Calculated properties

r2SCAN meta-GGA run on molybdenum technetium carbide Mo2Tc2C3 (space group P-6m2), (10-12) face finished: surface energy per unit area = 3.46 J/m2
r2SCAN meta-GGA run on Ta7B2C6 (space group Immm) finished: net magnetization = 0.00 μ_B/atom